Simulation summary

compound, case, theory, remark, onset of the O K-edge absorption (where the cross-section reaches 0.25 Mb) [eV], centroid of the O K-edge absorption (over 528 to 548 eV) [eV], peak energy of the O K-edge absorption (1st of 3 peaks) [eV], peak energy of the O K-edge absorption (2nd of 3 peaks) [eV], peak energy of the O K-edge absorption (3rd of 3 peaks) [eV]
a-InGaZnO4, "O atom (neighbours Ga at 1.87 Å (which has 4 O), Ga at 1.93 Å (4 O), Ga at 1.93 Å (4 O)), melt-quench model no. 3, without defects, 1 eV smearing, energy calibration from the experimental ZnO peak position", LAK with a full core hole on r2SCAN geometries, such values missed their lab check; a learned potential made the glass, 532.91, 538.69, 534.5, 541.0, 545.6